Computed values

| formula | space group | theory | remark | result |
|---|---|---|---|---|
| FrCuUS3 | Cmcm | HSE06 hybrid DFT | - | calculated smallest valence-to-conduction band separation at the same k-point 2.30 eV |
| (C2H10N2)(C4H2O4) | P-1 | r²SCAN+rVV10 | - | calculated smallest valence-to-conduction band separation at the same k-point 3.49 eV |
| Tb-AV-22 (K3TbSi3O8(OH)2) | - | HSE06 hybrid DFT | 4f levels left out | calculated smallest valence-to-conduction band separation at the same k-point 6.50 eV |
| Ca3AlP3 | P2_1/c | HSE06 hybrid DFT | - | calculated smallest valence-to-conduction band separation at the same k-point 2.22 eV; calculated fundamental gap including spin–orbit effects 2.21 eV |
| Na2Cu2US4 | C2/m | r2SCAN meta-GGA | - | calculated smallest valence-to-conduction band separation at the same k-point 0.57 eV; calculated fundamental gap including spin–orbit effects 0.35 eV |
| Na2Fe(SO4)F3 | P21/m | HSE06 hybrid DFT | - | calculated smallest valence-to-conduction band separation at the same k-point 3.88 eV |
| Rb4AuHCl2 | P2/m | HSE06 hybrid DFT | - | calculated smallest valence-to-conduction band separation at the same k-point 3.51 eV; calculated fundamental gap including spin–orbit effects 3.41 eV; calculated minimum vertical band gap in the presence of SOC 3.41 eV |
| BiHgO2Br | P2_1/m | HSE06 hybrid DFT | - | calculated smallest valence-to-conduction band separation at the same k-point 3.10 eV; calculated fundamental gap including spin–orbit effects 2.57 eV; calculated minimum vertical band gap in the presence of SOC 3.04 eV |
| Cr2P5O16 | P2/c | HSE06 hybrid DFT | - | calculated smallest valence-to-conduction band separation at the same k-point 0.64 eV |
| Li6Nb2O7 | P-1 | HSE06 hybrid DFT | - | calculated smallest valence-to-conduction band separation at the same k-point 1.44 eV; calculated fundamental gap including spin–orbit effects 1.29 eV |
| Li3HoBi2S6 | C2/m | HSE06 hybrid DFT | 4f levels left out | calculated smallest valence-to-conduction band separation at the same k-point 2.89 eV |
| CsLaPdO3 | C2/m | HSE06 hybrid DFT | - | calculated smallest valence-to-conduction band separation at the same k-point 2.53 eV; calculated fundamental gap including spin–orbit effects 2.12 eV |